DFT results

Within PBE0-D3(BJ)/SMD//B3LYP-D4, the aqueous cleavage of the Si-F bond of Si(OSiH3)3-F (a cluster model of fluorinated SiO2) by water (model with 3 extra explicit waters, reacting associatively in pure water) (remark: this method missed its lab check; in ωB97M-V/SMD it lies below a neighboring minimum, so is no barrier from that side) is found to have a free energy of the third activated complex (H transfer) relative to the sum of the individual reactant free energies at 25 °C of 52.5 kJ/mol.
aqueous-phase rupture of the Ti–N linkage in Ti(OH)3-NHTi(OH)3, a molecular model of surface-oxidised titanium nitride, by H2O2 whose O–O bond stays unbroken (extra explicit waters: 3, etchant: 1 M, path: new group binds to the metal first) was studied in r2SCAN-D4/SMD//B3LYP-D4 (remark: this method missed its lab check; in ωB97M-V/SMD it lies below a neighboring minimum, so is no barrier from that side; includes the metal's uptake of water; the metal may hold too few waters; forms with a further bridge, which can be much lower, were left out), where its free energy of the third transition state (Ti–O bond forming, hydrogen transfer) with respect to the isolated reactants at 25 °C equals -52.4 kJ/mol.
the aqueous-phase reaction of F⁻ with Si(OH)2F-SiH3 (Si cluster model) that breaks the Si-Si bond (associative pathway, 3 additional explicit waters, etchant concentration 1 mol/L) was studied in ωB97M-V/SMD//B3LYP-D4 (remark: this method missed its lab check; in ωB97M-V/SMD it lies below a neighboring minimum, so is no barrier from that side), where its free energy of the third activated complex (H transfer) relative to the sum of the individual reactant free energies at 25 °C equals 26.3 kJ/mol.
Within ωB97M-V/C-PCM//B3LYP-D4, Si–N bond cleavage in the silicon oxynitride cluster model Si(OSiH3)2(OH)-NHSiH3 by OH⁻ in aqueous solution (associative pathway, 3 additional explicit waters, etchant concentration 1 mol/L) (remark: this method missed its lab check; in ωB97M-V/SMD it lies below a neighboring minimum, so is no barrier from that side) is found to have a relative Gibbs energy of TS3 (Si-N scission and H transfer, 25 °C, separated reactants = 0) of 21.5 kJ/mol.
Within ωB97M-V/SMD//B3LYP-D4, the aqueous cleavage of the Si-O bond of Si(OSiH3)F2-OSiH3 (a cluster model of SiO2) by water (helped by ethylenediamine) (3 further explicit waters, etchant at 1 mol/L, associative path) (remark: this method missed its lab check; in ωB97M-V/SMD it lies below a neighboring minimum, so is no barrier from that side) is found to have a free energy of the third activated complex (H transfer) relative to the sum of the individual reactant free energies at 25 °C of -19.2 kJ/mol.
Within ωB97M-V/SMD//B3LYP-D4, Si-H bond cleavage in Si(GeH3)2(OH)-H (SiGe cluster model) by aqueous OH⁻ (associative pathway, 3 additional explicit waters, etchant concentration 1 mol/L) (remark: this method missed its lab check; in ωB97M-V/SMD it lies below a neighboring minimum, so is no barrier from that side) is found to have a free energy of the third activated complex (H transfer) relative to the sum of the individual reactant free energies at 25 °C of 22.7 kJ/mol.
Zr–O bond cleavage in Zr(OH)2F-OZr(OH)3 (a cluster model of ZrO2) by HF together with H3O⁺ in aqueous solution (3 extra explicit H2O, [preassociated etchant] = 1 M, via initial coordination of the entering group to the metal) was studied in r2SCAN-D4/SMD//B3LYP-D4 (remark: this method missed its lab check; in ωB97M-V/SMD it lies below a neighboring minimum, so is no barrier from that side; includes the metal's uptake of water; the metal may hold too few waters; forms with a further bridge, which can be much lower, were left out), where its TS3 Gibbs energy vs. free reactants (2 H transfers, 25 °C) equals -122.2 kJ/mol.
Within r2SCAN-D4/SMD//B3LYP-D4, acid hydrolysis of the Si–N bond in the silicon nitride cluster model Si(NH2)F2-NH2 by H3O⁺ in aqueous solution (associative pathway, 3 additional explicit waters, etchant concentration 1 mol/L) (remark: this method missed its lab check; in ωB97M-V/SMD it lies below a neighboring minimum, so is no barrier from that side) is found to have a free energy of the third activated complex (H transfer) relative to the sum of the individual reactant free energies at 25 °C of -42.3 kJ/mol.